First-principles data

Within r²SCAN+rVV10, Ag2ZnSnTe4 [I-42m] is found to have a volume of 31.7 Å³ per atom.

trigonal MgGeTeO6 [P312] was studied in r²SCAN+rVV10, where its theoretical band gap equals 3.52 eV.

monoclinic Ba2SiTe4(10-1) surface [P21/m] was studied in band alignment in G0W0 (on r²SCAN's bands), where its ionisation energy by G0W0 equals 5.01 eV and its electron affinity by G0W0 equals 2.67 eV.

Within r²SCAN, tetragonal MnCo8 [I4/mmm] is found to have a shear modulus of 81 GPa and a Young's modulus of 214 GPa.